crystal, symmetry, system, method, remark, ¹⁷O nuclear quadrupole coupling e²Qq/h [MHz], spin-up minus spin-down electron count in the atom's Voronoi cell [electrons]
monoclinic HfO2, P21/c, "Lu on Hf's site next to Zr on Hf's site, charge +1, spin 1, about C1 symmetry, nucleus: O with 2 Hf at 2.04 to 2.09 Å and 1 Lu at 2.13 Å, 2.84 Å from the atom with the most spin", r2SCAN on HSE06 geometries, -, 1.56, 0.080
monoclinic ZrO₂, "P2₁/c, No. 14", "substitutional Ir on the Zr site, charge +1, spin 1, about C1 symmetry, nucleus: O with 1 Ir at 1.98 Å and 3 Zr at 2.22 to 2.39 Å, 1.98 Å from the atom with the most spin", r2SCAN on HSE06 geometries, the ground state is unsure, -3.90, 0.152